Computed values

Sr4Ni3Sb [Pmm2] by vdW-DF2 -> calculated energy gap 0.00 eV
monoclinic MoPt2S6 [C2/m], on the lattice of MoPt2Se6 by r2SCAN+rVV10 -> calculated energy gap 0.00 eV
hexagonal HgSnSeTe [P6_3mc] by HSE06 -> calculated energy gap 0.62 eV
rhombohedral Nb2Mo3 [R-3m] by LDA -> calculated energy gap 0.00 eV
AuCu2GaS4 [Ama2] by PBEsol+DMFT -> calculated energy gap 0.00 eV
LuPd3B [Pm-3m] by TASK -> calculated energy gap 0.00 eV
Au3InSn3Bi [Pmmm] by r2SCAN -> calculated energy gap 0.00 eV
monoclinic ordered AgInS0.5Te1.5 [C2], at 1.5 GPa by LDA (remark: doubtful: the gap is so narrow that the bands may be crossed or inverted) -> calculated energy gap 0.06 eV
cubic Pb2HfSnO6 [Fm-3m] by QSGW -> calculated energy gap 4.46 eV
NaAg3HfTe4 [P-43m] by HSE06 -> calculated energy gap 2.42 eV
PdTeO3 [P21/m], +2% biaxial strain in the (001) plane by HSE12 -> calculated energy gap 2.77 eV
RuWO5 [C2/c] by PBEsol -> calculated energy gap 0.00 eV
L12 TiPd3 [Pm-3m], -3% biaxial strain in the (111) plane, other dimensions held by HSE06 -> calculated energy gap 0.00 eV
Zr4Ta4TeSe3 [I4mm] by HSEsol -> calculated energy gap 0.00 eV
orthorhombic TiCu3Al8 [C222], at 12 GPa by AM05 -> calculated energy gap 0.00 eV
B1 KBr, -1.5% uniaxial strain along [111] by DD-RSH-CAM -> calculated energy gap 7.61 eV [measured: unstrained KBr (Fm-3m): band gap 7.6 eV]
tetragonal CoCu2Al3 [P4/mmm] by PBEsol -> calculated energy gap 0.00 eV
cubic CaLaLiIn [P-43m] by HSE06 -> calculated energy gap 0.00 eV
monoclinic Pd2NiSi4 [C2/m], -1.6% uniaxial strain along [100] by r2SCAN -> calculated energy gap 0.00 eV
CsAlAsH [P3m1], +2.4% biaxial strain in the (0001) plane, other dimensions held by DD-r2SCANH -> calculated energy gap 2.80 eV
orthorhombic PbSiO3 [Pmmn] by HSE06 -> calculated energy gap 4.52 eV
C40 VSi2, +0.5% biaxial strain in the (11-20) plane by LDA -> calculated energy gap 0.00 eV [measured: unstrained VSi2 (P6222): band gap 0 eV (a metal, no gap)]
monoclinic Zr2Fe2Cu [C2/c] by HISS -> calculated energy gap 0.00 eV
monoclinic Ti6Si2BC [C2/m], -1% biaxial strain in the (001) plane by r2SCAN -> calculated energy gap 0.00 eV